Calculations on a freestanding HfO2 membrane with (100) faces and 6 cation layers, derived from the polar oIII polymorph (Pca2_1) (polar axis c, with 2 HCl taken up on each face per 25 Å² cell) with HSE06 on r2SCAN+rVV10 geometries (remark: not checked against measurements; the bare film is only metastable; sensitive to the arrangement of H) yield a change in ionisation energy from the bare film (from the bulk band edge, mean of both faces) of 0.78 eV. With HSE06 on r2SCAN geometries, we obtain for the Ga vacancy at the P core of the 30° Shockley partial in GaP (F-43m) (Burgers vector 1/6⟨112⟩, line along ⟨110⟩, glide plane (111), core structure: glide set, with its core atoms paired along the line, one defect per 15.4 Å of line) (remark: not checked against measurements; includes the potential of a charged line, which depends on the cell; a neighbour fills the vacancy at the core or in the bulk) a transition level above the bulk valence band (+1/-1, at the core) of 0.87 eV, a transition level above the bulk valence band (-1/-2, at the core) of 1.14 eV and a transition level above the bulk valence band (-2/-3, at the core) of 1.22 eV. Calculations on Si(i)–As(Si) in c-Si (net spin 1 μB at charge +2 and 0 μB at charge +1, in a metastable form at charge +1) with HISS + one-dimensional multiphonon theory with HSE06 coupling (remark: one charge is never the lowest (negative U); it has rearranged away from the named sites; the pair isn't bound at some charges; from an extrapolated curve; such values missed their lab check badly, and real capture can be far faster) yield a direct multiphonon capture cross-section at 300 K (hole capture at charge +1) of 2.5e-17 cm². With r2SCAN+rVV10, we obtain for the band of the O-H stretch of weakly hydrogen-bonded OH bonded to Si (3 modes per cell) at the reacting site after the step O-SiMe3* + Al2Me6 → O-Al2Me5* + SiMe4 (earlier: SiMe3(NMe2) binds at O-H and loses NMe2 as HNMe2) on α-cristobalite SiO2(101) with 4.9 single silanols per nm² (1.6 nm² cell) (remark: such values missed their lab check in r2SCAN+rVV10; the product may have lower forms) a harmonic wavenumber (intensity-weighted mean) of 3723 cm-1 and a harmonic wavenumber with D in place of H of 2712 cm-1.